DFT results

monoclinic GaAl<sub>2</sub>In<sub>2</sub>Sc<sub>2</sub>N<sub>7</sub> (Cm, no. 8) was studied in BEEF-vdW (remark: doubtful: it includes the strain energy of another functional's geometry), where its energy of mixing from Sc2In2Ga3N7 and Sc2In2Al3N7 in the Cm structure equals 1.802 meV/atom.